Calculated properties

Task: estimate the DFT (PBEsol) result for ZrGe2N4 (#160) (+3% [0001] uniaxial strain).
Answer: cell parameter a 5.988 angstrom, unit cell dimension c 15.53 angstrom, mass density 6.043 g cm⁻³, average nearest-neighbour interatomic distance 1.975 angstrom, smallest first-neighbour distance of germanium 1.864 angstrom and maximum distance from Ge to its first-shell neighbors 2.109 angstrom

Q: What does DFT (PBEsol) give for ordered Sc0.75Al0.25N (#166) (-0.8% [0001] uniaxial strain)?
A: The mean transverse normal strain is 0.144 %.